DFT results

compound  case  method  remark  DSS [MHz]  absolute value of the rhombic ZFS parameter E (spin-spin part) [MHz]
4H-silicon carbide  Sc–Mg complex (Sc_Si–Mg_Si), 4H polytype, Si(h) and Si(k) sites, q = 0, S = 3/2, symmetry ~Cs  HSE06 hybrid DFT  such values missed their lab check; the ground state is unsure; not corrected for spin contamination; values under 150 MHz may be the supercell's; D's sign means little  -246  81